Simulation summary

[r2SCAN meta-GGA] amorphous InGaZnO4 of low density (5.53 g/cm³), In atom (bonded to 6 O; 3.14 Å from the defect) at interstitial H (charge +1; as a hydroxyl; nearest metals Ga at 2.3 Å, Zn at 2.6 Å, Zn at 2.7 Å, Ga at 2.9 Å and In at 3.1 Å) (remark: such values missed their lab check, which had only other elements; a learned potential made the glass): ¹¹⁵In NQCC (C_Q) = 244 MHz, η_Q = 0.85
[r2SCAN meta-GGA] amorphous indium gallium zinc oxide with an atomic ratio of In:Ga:Zn = 3:1:2, In atom (bonded to 6 O; 3.56 Å from the defect) at an O vacancy holding one H (charge +1; as H on metal; the missing O was bonded to 2 In, 1 Ga and 1 Zn; nearest metals Zn at 2.0 Å, In at 2.1 Å, Ga at 2.3 Å, In at 2.5 Å and Zn at 3.2 Å) (remark: such values missed their lab check, which had only other elements; a learned potential made the glass): ¹¹⁵In NQCC (C_Q) = -112 MHz, η_Q = 0.21
[r2SCAN with semicore states] amorphous indium gallium zinc oxide with an atomic ratio of In:Ga:Zn = 10:1:1, In atom (bonded to 6 O at 2.09 to 2.44 Å), quenched, defect-free, sample ID 1 (remark: such values missed their lab check, which had only other elements; a learned potential made the glass): ¹¹⁵In NQCC (C_Q) = 283 MHz
[r2SCAN with semicore states] In2O3 in the amorphous state, In atom (bonded to 5 O at 2.00 to 2.50 Å), quenched, defect-free, sample ID 1 (remark: such values missed their lab check, which had only other elements; a learned potential made the glass): ¹¹⁵In NQCC (C_Q) = -408 MHz
[HSE06 on r2SCAN geometries] amorphous In-Ga-Zn oxide (In:Ga:Zn = 4:1:1), In atom (bonded to 5 O and 1 H; to 5 O without the defect; 2.40 Å from the defect) at interstitial H (charge -1; as H on metal; nearest metals In at 1.8 Å, In at 2.0 Å, In at 2.4 Å, In at 3.2 Å and In at 3.6 Å) (remark: such values missed their lab check, which had only other elements; a learned potential made the glass; the structure isn't a minimum in HSE06; usually not the lowest form at this charge; includes a lasting rearrangement of the glass): ¹¹⁵In NQCC (C_Q) = -248 MHz
[r2SCAN meta-GGA] amorphous indium gallium zinc oxide with an atomic ratio of In:Ga:Zn = 2:1:1, In atom (bonded to 5 O; 2.61 Å from the defect) at interstitial H (charge -1; as a hydroxyl; nearest metals Zn at 2.5 Å, Zn at 2.6 Å, In at 2.6 Å, In at 2.8 Å and Ga at 2.8 Å) (remark: such values missed their lab check, which had only other elements; a learned potential made the glass; metals trap two of the electrons, and in HSE06 such forms are almost never as stable as charge +1; includes a lasting rearrangement of the glass): ¹¹⁵In NQCC (C_Q) = -147 MHz, η_Q = 0.05
[r2SCAN meta-GGA] amorphous InGaO_x (In/Ga = 3/1), In atom (bonded to 5 O; 2.62 Å from the defect) at interstitial H (charge -1; as a hydroxyl; nearest metals In at 2.6 Å, In at 2.6 Å, In at 2.6 Å, In at 2.8 Å and In at 3.1 Å) (remark: such values missed their lab check, which had only other elements; a learned potential made the glass; it may ionize in a larger cell; metals trap two of the electrons, and in HSE06 such forms are almost never as stable as charge +1; includes a lasting rearrangement of the glass; the sign means little, as η is near 1): ¹¹⁵In NQCC (C_Q) = -103 MHz, η_Q = 0.97